Simulation summary

1. 3C-silicon carbide in F-43m, Li substituting for Si, charge -1, 2 unpaired electrons, no free-carrier scattering: r2SCAN + T-matrix and Boltzmann transport (remark: this method missed its lab check on dopants that give free carriers; the defect's scattering is probably a little low; leaves out scattering by the defect's spin or reorientation; may not be converged in the phonon mesh; rough, as its electronic state depends on the k-points) phononic thermal conductivity at 300 K with 1 × 10¹⁷ defects per cubic centimeter 504 W/m·K, κ<sub>L</sub> at 300 K with 1 × 10¹⁸ defects/cm³ 494 W/m·K, k<sub>L</sub> (300 K, defect conc. 1e19 cm⁻³) 426 W/m·K, lattice heat conductivity for 1 × 10²⁰ defects per cubic centimetre at 300 K 242 W/m·K, lattice thermal conductivity at 300 K for a defect concentration of 1 × 10²¹ cm⁻³ 96.1 W/m·K